Task: estimate the LAK result for interstitial H in a stack of monoclinic HfO₂(010) between TiN(001) electrodes with 3.7 extra O per nm² (2.7 Å into the electrode, measured from interface 1, 9.4×10¹³/cm²) (remark: one site in one model; not checked against measurements).
Answer: formation energy at the electrode's Fermi level (against H2 molecules) 2.45 eV